Simulation summary

Be₂GeO₄ in I-42d, tetragonal, temperature: 300 by DFT (r2SCAN) => κ_ph ∥ c (300 K, BTE, r2SCAN) 49.78 W m-1 K-1
CuBe₂BS₄ in I-42m, tetragonal, carriers: electrons by PBEsol, with HSE06's band energies => mobility of electrons along the most favourable axis, calculated with full matrix elements 680 cm2/V·s, basal-plane electron mobility (tetragonal, trigonal or hexagonal crystal) 680 cm2/V·s, c-axis electron mobility (tetragonal, trigonal or hexagonal) 290 cm2/V·s, n-type weighted mobility μ_n(m_d*/m_0)^(3/2) 180 cm2/V·s, electron momentum relaxation time 140 fs, magnitude of the Seebeck coefficient at an electron concentration of 10¹⁸ cm⁻³ in that model 350 uV/K
LaCdScO₄ in Pnma, orthorhombic by an independent-particle absorption spectrum (r²SCAN, shifted to HSE06's gap) => n at 589 nm (for ħω < direct E_g) 2.13, calculated optical absorption edge minus bandgap 0.17 eV, birefringence Δn at 589 nm 0.069, refractive index at 589 nm 2.13
BaBi2 in I4/mmm by r²SCAN+rVV10 => volume 41.1 Å^3/atom